{"compound": "Pd8Zn2Se (palladium zinc selenide)", "space_group": "No. 123", "system": "neutral vacancy on the selenium sublattice, 44-atom supercell", "method": "DFT (PBEsol)", "density of states within about 0.4 eV of the Fermi energy [states/eV per atom]": 0.770}
{"compound": "CaCu11Si (calcium copper silicide)", "space_group": "No. 2", "system": "neutral vacancy on the copper sublattice (next to 10 Cu), 26-atom host supercell, chemical potentials taken from the elemental phases", "method": "hybrid DFT (HSE06)", "remark": "doubtful: it includes the strain energy of another functional's geometry", "energy of formation [eV]": 0.91}
{"compound": "RbO8", "space_group": "P4/mmm", "system": "neutral O vacancy, 36-atom cell", "method": "r2SCAN+D4", "density of states within about 0.4 eV of the Fermi energy [states/eV per atom]": 0.358}
{"compound": "Ti2VO6 (titanium vanadium oxide)", "space_group": "No. 58", "system": "(001) facet, 12.4 Å thick layer", "method": "hybrid DFT (HSE06)", "E_vac − E_CBM [eV]": 3.34}
{"compound": "MgNi4P2 (magnesium nickel phosphide)", "space_group": "No. 166", "system": "(11-20) facet, 3.8 Å thick layer", "method": "DFT (r2SCAN)", "density of states within about 0.2 eV of the Fermi energy [states/eV per atom]": 0.549}
{"compound": "rock-salt GaAs", "space_group": "Fm-3m", "method": "DFT (r2SCAN)", "lattice parameter a [Å]": 5.326, "density [g/cm^3]": 6.361, "mean nearest-neighbor separation [Å]": 2.663, "average distance d_avg from Ga to the 6 nearest atoms [Å]": 2.663, "experiment": "GaAs (cubic, F-43m): density 5.318 g/cm³ (300 K)"}
{"compound": "Ba2CuO4", "space_group": "I4/mmm", "system": "Au substituting for Cu, 1 in 5", "method": "r2SCAN+rVV10", "density of states within about 0.4 eV of the Fermi energy [states/eV per atom]": 0.396}
{"compound": "Ga6PAs5", "space_group": "No. 115", "method": "hybrid DFT (HSE06)", "calculated widest gap in the density of states around EF [eV]": 1.611, "calculated energy gap between occupied and unoccupied states [eV]": 1.611}
{"compound": "intermetallic Ru2Ir3Zn", "space_group": "No. 123", "method": "PBEsol+DMFT", "largest long-lived d-shell local moment in the paramagnetic state [Bohr magnetons]": 0.105, "max. d-shell μ_inst [Bohr magnetons]": 1.571}
{"compound": "intermetallic TiCuAl", "space_group": "No. 38", "system": "neutral copper antisite on the titanium site (next to 5 Al, 7 Cu and 4 Ti), 36-atom host supercell, chemical potentials taken from the elemental phases", "method": "DFT (r2SCAN)", "energy of formation [eV]": 1.26}
{"compound": "BaCaCo5Ge4 (barium calcium cobalt germanide)", "space_group": "No. 8", "method": "GAM", "remark": "doubtful: it includes the strain energy of another functional's geometry", "ΔEf [eV per atom]": 0.00}
{"compound": "TiAl2", "space_group": "I41/amd", "system": "Bi substituting for Ti, 1 in 8", "method": "DFT (r2SCAN)", "substitution energy [eV]": 3.88}
{"compound": "Zr2Ta2WC5 (zirconium tantalum tungsten carbide)", "space_group": "No. 12", "system": "oxygen at the carbon position (next to 3 Ta and 3 Zr), 1 out of 15", "method": "hybrid DFT (HSE06)", "substitution energy [eV]": -3.02}
{"compound": "Hf5Zr3N4 (hafnium zirconium nitride)", "space_group": "No. 8", "method": "PET-OMAD-S (machine-learned potential)", "ΔEf [eV per atom]": -1.38}
{"compound": "Ca4ZrPd5", "space_group": "P4/mmm", "system": "(101) surface, 10.1 Å film", "method": "mBEEF", "remark": "doubtful: it includes the strain energy of another functional's geometry", "surface formation energy [J/m²]": 1.23}
{"compound": "In7GaSe8 (indium gallium selenide)", "space_group": "No. 156", "system": "neutral indium antisite on the selenium site (site 7 of 8), 48-atom host supercell, chemical potentials taken from the elemental phases", "method": "MACE-MPA-0+D3(BJ) (machine-learned potential)", "energy of formation [eV]": 1.98}
{"compound": "Au4Zn", "space_group": "R-3m", "system": "(10-11) surface, 10.0 Å film", "method": "hybrid DFT (HSE06)", "density of states within about 0.2 eV of the Fermi energy [states/eV per atom]": 0.293}
{"compound": "intermetallic La5Cu4Zn", "space_group": "No. 123", "method": "PET-OMat-S (machine-learned potential)", "volume [Å³ per atom]": 24.9}
{"compound": "YBiMo2N6 (yttrium bismuth molybdenum nitride)", "space_group": "No. 15", "method": "PET-MAD-S 1.6 (machine-learned potential)", "ΔEf [eV per atom]": -0.59}
{"compound": "Pt5SiBi", "space_group": "P4/mmm", "system": "neutral Pt-on-Bi antisite, 28-atom cell", "method": "DFT (r2SCAN)", "average displacement of first-nearest-neighbor atoms away from the defect site [Å]": -0.071, "maximum host-atom displacement Δr_max [Å]": 0.082}
{"compound": "intermetallic CoAgCu", "space_group": "No. 10", "method": "DFT (r2SCAN)", "volume [Å³ per atom]": 13.4}
{"compound": "intermetallic Zr2Zn3Ga3", "space_group": "No. 47", "system": "silicon at the gallium position (next to 2 Ga, 6 Zn and 4 Zr), 1 out of 12", "method": "DFT (PBEsol)", "density of states within about 0.4 eV of the Fermi energy [states/eV per atom]": 0.262}
{"compound": "MgY3N (magnesium yttrium nitride)", "space_group": "No. 167", "system": "(10-10) facet, 3.9 Å thick layer", "method": "r2SCAN+D3(BJ)", "surface formation energy [J/m²]": 1.27}
{"compound": "intermetallic TaNb3Ru4 (110) surface", "space_group": "No. 123", "system": "6.4 Å thick layer", "method": "hybrid DFT (HSE06)", "electron work function [eV]": 4.62}
{"compound": "CaGa2O4 (calcium gallate)", "space_group": "No. 227", "system": "neutral vacancy on the gallium sublattice, 28-atom host supercell, chemical potentials taken from the elemental phases", "method": "hybrid DFT (HSE06)", "remark": "doubtful: it includes the strain energy of another functional's geometry", "energy of formation [eV]": 9.85}
{"compound": "Cd3SnS2TeSe", "space_group": "No. 25", "method": "DFT (PBEsol)", "density of states within about 0.4 eV of the Fermi energy [states/eV per atom]": 0.154, "E_mix (ref. Cd3SnS2Se2 and Cd3SnS2Te2, both Pmm2) [meV atom⁻¹]": 6.467}
{"compound": "intermetallic CrPtPdNi", "space_group": "No. 22", "system": "cobalt at the chromium position, 1 out of 8", "method": "DFT (r2SCAN)", "remark": "doubtful", "density of states within about 0.4 eV of the Fermi energy [states/eV per atom]": 0.930, "spin polarization near EF [%]": 4.38, "total spin magnetic moment of the cell [Bohr magnetons]": 0.656, "largest atomic spin magnetic moment [Bohr magnetons]": 3.128}
{"compound": "AgS2 (silver sulfide)", "space_group": "No. 205", "system": "(001) facet, 12.2 Å thick layer", "method": "hybrid DFT (HSE06)", "remark": "doubtful: it includes the strain energy of another functional's geometry", "surface formation energy [J/m²]": 0.20}
{"compound": "BaTeSe2 (001) surface", "space_group": "No. 15", "system": "14.4 Å thick layer", "method": "rVV10", "calculated smallest direct gap [eV]": 0.485}
{"compound": "CaMn2NP", "space_group": "No. 63", "method": "DFT (PBEsol)", "net magnetization [Bohr magnetons per atom]": 0.38}
{"compound": "HfAuCuZn", "space_group": "F-43m", "system": "(110) surface, 4.5 Å film", "method": "DFT (PBEsol)", "surface formation energy [J/m²]": 1.52}
{"compound": "LaPd4Se2 (lanthanum palladium selenide)", "space_group": "No. 136", "system": "potassium at the lanthanum position, 1 out of 4", "method": "optB88-vdW", "remark": "doubtful", "substitution energy [eV]": 2.20}